Simulation summary

formula & space group & functional & remark & mean Fermi velocity ⟨vF⟩ [10⁵ m/s] \\
\hline
molybdenum diarsenide & I4/mmm, no. 139 & r²SCAN+rVV10 & doubtful & 5.714 \\